First-principles data

K2Zn2ZrS5 (space group C2/m, No. 12) by HSE06 -> computed band gap 1.50 eV
KGe2SiP3 (space group Pmc2_1, No. 26) by derived from HSE06, and from the study of doping limits (r2SCAN, against HSE06's band edges) -> span between the two doping limits 0.63 eV
HgGaS2Cl (space group I-42d, No. 122) by r2SCAN+rVV10 -> volume 23.8 Å³ per atom
LiLaCu2Se3 (space group Pnma), (121) surface by r2SCAN+rVV10 -> surface energy 0.65 J/m²
Mg15BeSi16As24P8 (space group P1, No. 1) by r2SCANh -> density 3.33 g/cm³, energy above competing phases 14 meV/atom
BeSiAs2(001) slab (space group P2_1, No. 4) by r²SCAN -> ionization potential 5.29 eV
(NH4)2ThW6(S2)6(S6)S2Br14 (space group R-3), (0001) surface, against: water by r2SCAN+rVV10 -> semilocal ionisation energy 4.85 eV, semilocal electron affinity 2.34 eV
PrC16Br2 (space group Imma, No. 74) by r2SCAN+rVV10 -> bulk modulus 85 GPa